| compound | space group | system | method | remark | electron effective mass [m₀] | measured |
|---|---|---|---|---|---|---|
| Ca3BeN2O | P4/mmm, no. 123 | - | PBEsol+U | - | 0.34 | - |
| PbCdZnSe3 | P3m1, no. 156 | - | DFT (r2SCAN) | - | 0.58 | - |
| Cu2HfSe3 | C2/m, no. 12 | - | DFT (r2SCAN) | - | 0.83 | - |
| Ca2Zn4S5Te | P3, no. 143 | - | DFT (r2SCAN) | - | 0.20 | - |
| CsBaHgBi | F-43m, no. 216 | - | DFT (PBEsol) | - | 0.15 | - |
| LiAlSe2 | I-42d | -0.8% uniaxial strain along [100] | DFT (r2SCAN) | - | 0.40 | - |
| C8H6N2O2S4 | P-1, no. 2 | at a pressure of 6 GPa | rVV10 | - | 0.43 | - |
| Pb2SeTe | - | sheet | rMS-RPBEl | - | 0.15 | - |
| chalcopyrite MgSiP2 | I-42d, no. 122 | -4.5% strain along [110], no Poisson relaxation | LAK | - | 0.36 | - |
| titanite-type CaGe2O5 | C2/c, no. 15 | at a pressure of 8 GPa | GLLB-SC | - | 0.40 | - |
| SrHfO3 | Cmcm, no. 63 | - | DFT (PBEsol) | - | 0.57 | - |
| Ba3AlO4F | I4/mcm, no. 140 | cell parameters taken from Sr3AlO4F | DFT (r2SCAN) | - | 0.78 | - |
| Pb3CdS2Se2 | R3m, no. 160 | - | DFT (LDA) | - | 0.14 | - |
| PbSe | Cmcm, no. 63 | - | vdW-DF-C09 | doubtful | 0.13 | PbSe (NaCl type, Fm-3m): electron mass = 0.3 m_e (300 K, density-of-states) |
| C5H4N2O2 | P21/m, no. 11 | at a pressure of 2 GPa | DFT (LDA) | doubtful | 3.05 | - |
| Mg2Sc3AlO8 | R-3m, no. 166 | - | DFT (r2SCAN) | - | 1.05 | - |